Calculated properties

## H-saturated Ge(100)-(2×1) dimer surface, one H per dimer atom, reaction Ge-H* + Si2Cl6 → Ge-Cl* + SiH(SiCl3)Cl2 (ligand's swap with surface hydrogen; SiCl3 = trichlorosilyl), lateral cell area of 1.28 nm²
HSE06-D3(BJ)//r2SCAN+rVV10 results
remark: not checked against measurements
adsorption energy prior to reaction, negative for binding: -0.75 eV
reaction energy from separated reactants to separated products: 0.11 eV
ΔE_rxn from the separated reactants to the adsorbed products, prior to desorption: -0.60 eV
energy of desorption of the gaseous product: 0.71 eV

## (100) silicon with a 2×1 dimer reconstruction and every dimer atom singly F-terminated, etch step (*Si)2(*SiF)SiF + NF3(g) → (*Si)(*SiF)SiF2 + *Si(NF2) (NF3 breaking the Si-Si back bond), 1.18 nm² slab model
HSE06-D3(BJ)//r2SCAN+rVV10 with a ωB97M-V cluster correction results
remark: not checked against measurements
pre-reaction adsorption energy (negative = favorable): -0.15 eV

## α-quartz SiO2(0001) with 9.7 geminal silanol groups per nm², reaction O-H* + Si2Cl6 → O-Si(SiCl3)Cl2* + HCl (first ligand exchange; SiCl3 = trichlorosilyl), lateral cell area of 1.44 nm²
HSE06-D3(BJ)//r2SCAN+rVV10 results
remark: not checked against measurements
adsorption energy prior to reaction, negative for binding: -0.58 eV
reaction energy from separated reactants to separated products: -0.27 eV
reaction energy at the most stable site found, from separated reactants to separated products: -0.41 eV
ΔE_rxn from the separated reactants to the adsorbed products, prior to desorption: -0.61 eV
energy of desorption of the gaseous product: 0.33 eV

## hydroxylated In2O3 (bixbyite) (111), 3.4 bridging OH/nm^2, reaction OH* + AcOH → OAc* + H2O (surface group's replacement), lateral cell area of 1.78 nm²
r2SCAN+rVV10 results
remark: not checked against measurements; a more strongly bound state lies off this path
adsorption energy prior to reaction, negative for binding: -0.77 eV

## β-Si3N4(0001) with 6.0 NH2 and 6.0 NH per nm², reaction N-H* + [Cu(iPr-amd)]2 → N-Cu2(iPr-amd)* + HiPr-amd (first ligand exchange; iPr-amd = N,N'-diisopropylacetamidinato), 1.50 nm² cell
rev-vdW-DF2//r2SCAN+rVV10 results
remark: not checked against measurements
adsorption energy prior to reaction (negative values indicate binding): -1.18 eV
reaction energy from separated reactants to separated products: 0.47 eV
reaction energy from separated reactants to separated products at the most favorable site found: 0.11 eV
energy of the adsorbed products relative to the separated reactants, prior to desorption: -0.52 eV
volatile by-product desorption energy: 0.98 eV

## Si0.5Ge0.5(100)-(2×1), with one Cl on each dimer atom, etch step H(g) → H (on its neighbour Si), with the surface's Si-Si parted (the first reaction of H• near the Si-Si back bond of (*GeCl)(*Si)2SiCl), near the site: one Si atom starts bonded to Si at 2.36, Si at 2.36, Si at 2.39, Ge at 2.41 Å, 1.22 nm² cell
r2SCAN+rVV10 results
remark: not checked against measurements; one random arrangement of the alloy
pre-reaction adsorption energy, negative for a bound state: -0.07 eV
reaction energy referenced to the separated reactants: -1.03 eV